Si–N bond cleavage by H3PO4 together with H3O⁺ in the silicon nitride cluster model Si(NH2)2(OH)-N(SiH3)2 in aqueous solution (with 3 extra water molecules treated explicitly, 1 mol L⁻¹ preassembled etchant, via an associative pathway) was studied in LC-ωPBE-D3(BJ)/SMD//B3LYP-D4 (remark: this method missed its lab check; probably overstates the barrier, as another protonated group would leave first; ωB97M-V's Si-N barriers are far below those from measured etch rates), where its maximum Gibbs energy rise from the reactants or any minimum to a later transition state at 25 °C equals 30.9 kJ/mol and its log₁₀(k_TST/s⁻¹) per bond (25 °C, [preassociated etchant] = 1 M) equals 7.4.
Within ωB97M-V/SMD//B3LYP-D4, the aqueous reaction between HF and Si(OH)3-CH2Si(OH)3 (a cluster analogue of SiC or SiCO) that breaks the Si–C linkage (microsolvated by 3 extra waters, 1 mol/L etchant, associative route) (remark: this method missed its lab check) is found to have a maximum Gibbs energy rise from the reactants or any minimum to a later transition state at 25 °C of 147.8 kJ/mol, a per-bond log10 TST rate (rate in s⁻¹) for 1 M etchant at T = 25 °C of -13.1 and a log k2 (Eyring, per bond, k2 in M⁻¹ s⁻¹, 25 °C, infinite dilution) of -13.1.
the aqueous cleavage of the Si-Si bond of SiH(OSiH3)(SiH3)-SiH3 (a cluster model of silicon's native oxide) by acid hydrolysis with H3O⁺ (3 further explicit waters, etchant at 1 mol/L, direct path with no adduct) was studied in ωB97M-V/C-PCM//B3LYP-D4 (remark: this method missed its lab check; probably too high, as the hydronium must stay beside the bond), where its maximum Gibbs energy rise from the reactants or any minimum to a later transition state at 25 °C equals 175.8 kJ/mol and its per-bond log10 TST rate (rate in s⁻¹) for 1 M etchant at T = 25 °C equals -18.0.
the cleavage of the Hf-N bond by aqueous F⁻ in the Hf(OH)3-NHHf(OH)3 cluster model of an oxidized Hf nitride surface (3 added explicit waters, c(etchant) = 1 mol/L, via initial addition of the new group to the metal) was studied in LC-ωPBE-D3(BJ)/SMD//B3LYP-D4 (remark: this method missed its lab check; the metal has fewer neighbors than in many solids, so may react far more easily than its film; the metal may hold too few waters; ωB97M-V's barriers on metals are below measured ones; forms with a further bridge, which can be much lower, were left out), where its maximum Gibbs energy rise from the reactants or any minimum to a later transition state at 25 °C equals 66.0 kJ/mol and its per-bond log10 TST rate (rate in s⁻¹) for 1 M etchant at T = 25 °C equals 1.2.
Within ωB97M-V/C-PCM//B3LYP-D4, the aqueous cleavage of the Al-N bond of Al(OH)F(H2O)-NHAl(OH)2(H2O) (a cluster model of AlN) by acid hydrolysis with H3O⁺ (3 further explicit waters, etchant at 1 mol/L, hydrolysis) (remark: this method missed its lab check; the metal has fewer neighbors than in many solids, so may react far more easily than its film; the metal may hold too few waters; ωB97M-V's barriers on metals are below measured ones; forms with a further bridge, which can be much lower, were left out) is found to have a maximum Gibbs energy rise from the reactants or any minimum to a later transition state at 25 °C of 80.9 kJ/mol and a per-bond log10 TST rate (rate in s⁻¹) for 1 M etchant at T = 25 °C of -1.4.
Within ωB97M-V/C-PCM//B3LYP-D4, the aqueous cleavage of the Si-Ge bond of Si(OH)F2-GeH3 (a cluster model of SiGe) by OH⁻ (3 further explicit waters, etchant at 1 mol/L, associative path) (remark: this method missed its lab check; ωB97M-V's barriers for Ge and SiGe are far above those from measured etch rates) is found to have a maximum Gibbs energy rise from the reactants or any minimum to a later transition state at 25 °C of 47.7 kJ/mol and a per-bond log10 TST rate (rate in s⁻¹) for 1 M etchant at T = 25 °C of 4.4.
the aqueous cleavage of the Si-N bond of SiF3-NHSi(NH2)3 (a cluster model of silicon nitride) by HF2⁻ (3 further explicit waters, etchant at 1 mol/L, associative path) was studied in ωB97M-V/C-PCM//B3LYP-D4 (remark: this method missed its lab check; another path, with a much lower barrier, may be taken instead; ωB97M-V's Si-N barriers are far below those from measured etch rates), where its maximum Gibbs energy rise from the reactants or any minimum to a later transition state at 25 °C equals 48.6 kJ/mol and its per-bond log10 TST rate (rate in s⁻¹) for 1 M etchant at T = 25 °C equals 4.3.
the cleavage of the Cd–Se bond by aqueous OH⁻ in the Cd(OH)(H2O)2-SeH cluster model of CdSe (explicit solvation by 3 extra waters, 1 molar etchant, hydrolytic mechanism) was studied in ωB97M-V/C-PCM//B3LYP-D4 (remark: this method missed its lab check; the metal has fewer neighbors than in many solids, so may react far more easily than its film; the metal may hold too few waters; ωB97M-V's barriers on metals are below measured ones), where its maximum Gibbs energy rise from the reactants or any minimum to a later transition state at 25 °C equals 72.0 kJ/mol and its per-bond log10 TST rate (rate in s⁻¹) for 1 M etchant at T = 25 °C equals 0.2.
the aqueous-phase Si–N bond cleavage of Si(OSiH3)3–NHSiH3 (silicon oxynitride cluster) by HF alongside H3PO4 (with 3 extra water molecules treated explicitly, 1 mol L⁻¹ preassembled etchant, via an associative pathway) was studied in PBE0-D3(BJ)/SMD//B3LYP-D4 (remark: this method missed its lab check; ωB97M-V's Si-N barriers are far below those from measured etch rates), where its maximum Gibbs energy rise from the reactants or any minimum to a later transition state at 25 °C equals 59.0 kJ/mol and its log₁₀(k_TST/s⁻¹) per bond (25 °C, [preassociated etchant] = 1 M) equals 2.5.
aqueous OH⁻ attack on the Si-H bond of Si(SiH3)2F-H, a cluster model of silicon, in the presence of N(CH3)4⁺ (with 3 extra water molecules treated explicitly, 1 mol L⁻¹ preassembled etchant, via an associative pathway) was studied in PBE0-D3(BJ)/SMD//B3LYP-D4 (remark: this method missed its lab check), where its maximum Gibbs energy rise from the reactants or any minimum to a later transition state at 25 °C equals 36.9 kJ/mol and its log₁₀(k_TST/s⁻¹) per bond (25 °C, [preassociated etchant] = 1 M) equals 6.3.
Within ωB97M-V/C-PCM//B3LYP-D4, the aqueous cleavage of the P-O bond of PO(OH)2-OSi(OH)3 (a cluster model of phosphosilicate glass) by HF (3 further explicit waters, etchant at 1 mol/L, associative path) (remark: this method missed its lab check) is found to have a maximum Gibbs energy rise from the reactants or any minimum to a later transition state at 25 °C of 120.5 kJ/mol and a per-bond log10 TST rate (rate in s⁻¹) for 1 M etchant at T = 25 °C of -8.3.
Si–Si bond rupture in aqueous medium with F⁻ as the etching species (silicon represented by the cluster SiH(SiH3)2–SiH3) (6 additional explicit water molecules, 1 M etchant, direct pathway without adduct formation) was studied in ωB97M-V/C-PCM//B3LYP-D4 (remark: this method missed its lab check), where its maximum Gibbs energy rise from the reactants or any minimum to a later transition state at 25 °C equals 112.4 kJ/mol and its per-bond log10 TST rate (rate in s⁻¹) for 1 M etchant at T = 25 °C equals -6.9.
wet-chemical Si-H bond oxidation by aqueous H2SO5 in a Si(SiH3)(OH)2-H cluster representing silicon (+3 explicit H2O, [etchant] = 1 mol/L, preassociated, alternative to the lowest path, single-step oxidation) was studied in PBE0-D3(BJ)/SMD//B3LYP-D4 (remark: this method missed its lab check), where its maximum Gibbs energy rise from the reactants or any minimum to a later transition state at 25 °C equals 94.3 kJ/mol.
aqueous-phase W–O bond scission via O-attack of NH2OH on the WO3 model cluster WO2(OH)-OWO2OH (explicit solvation by 3 extra H2O, etchant conc. 1 M, alternate mechanism to the lowest found, via initial addition of the new ligand to the metal) was studied in PBE0-D3(BJ)/SMD//B3LYP-D4 (remark: this method missed its lab check; the metal has fewer neighbors than in many solids, so may react far more easily than its film; the metal may hold too few waters; ωB97M-V's barriers on metals are below measured ones; forms with a further bridge, which can be much lower, were left out), where its maximum Gibbs energy rise from the reactants or any minimum to a later transition state at 25 °C equals 43.6 kJ/mol.
Si-H bond oxidation of SiF3-H by H2O2/HF in water (+3 explicit H2O, [preassociated etchant] = 1 M, stepwise oxidation) was studied in DLPNO-CCSD(T)/CBS//B3LYP-D4 plus ωB97M-V/SMD solvation (remark: this method missed its lab check), where its maximum Gibbs energy rise from the reactants or any minimum to a later transition state at 25 °C equals 81.5 kJ/mol and its log₁₀(k_TST/s⁻¹) per bond (25 °C, [preassociated etchant] = 1 M) equals -1.5.
Within ωB97M-V/C-PCM//B3LYP-D4, the aqueous oxidation of the Ge-Si bond of GeH(GeH3)(SiH3)-SiH3 (a cluster model of SiGe) by H2O2 (3 further explicit waters, etchant at 1 mol/L, a second alternative to the lowest path found, one-step oxidation) (remark: this method missed its lab check; ωB97M-V's barriers for Ge and SiGe are far above those from measured etch rates) is found to have a maximum Gibbs energy rise from the reactants or any minimum to a later transition state at 25 °C of 143.9 kJ/mol.